Simulation summary

At the PBEsol+SOC level, U2PN2 (space group P-3m1) shows a magnetic moment of 0.16 μB per atom.

At the PBEsol level, Au substituting for Cu (site 2 of 2) in BaSrCu (space group P1) (1 in 12) shows a lattice constant a of 4.350 Å, a lattice constant b of 7.420 Å, a lattice constant c of 8.045 Å, a mean distance from the doped site to its 2 nearest neighbours of 2.602 Å and a change in volume per atom of 0.461 %.

At the r2SCAN level, Cd substituting for Al (Cd_Al) in B2 AlPd (1 out of 16) shows a density of states within about 0.4 eV of the Fermi level of 0.313 states/eV per atom.

At the PET-OMat-S (machine-learned potential) level, Ni substituting for Pt (8-fold site) in Pt2AuZn7 (space group P3m1) (1 in 6) shows a substitution energy of 1.26 eV.